First-principles data

compound, system, method, remark, "core-level Mo 3d5/2 binding energy (from the Fermi level, calibrated to one measured line) [eV]", core-level Mo 3d5/2 binding-energy shift (relative to the substrate's own line) [eV]
"O-covered Mo(110) (0.50 ML, threefold sites, 2×1)", "surface Mo atom (bonded to 2 O and 10 Mo, and to S of the adsorbate; 1.1 Å below the adsorbate-free surface's top heavy atom) beside reacted MeSH (split into CH3S (on Mo) and H (on Mo)), surface concentration Γ = 0.89 nm⁻²", RPBE ΔSCF on r2SCAN+rVV10 geometries, "its lab check passed, but had no case like this; other products may be lower", 228.28, 0.38